Al26Ti6O43 in R-3 | r²SCAN | lattice mismatch strain with SrTiO3(111) for the best simple match that retains symmetry: 0.0 %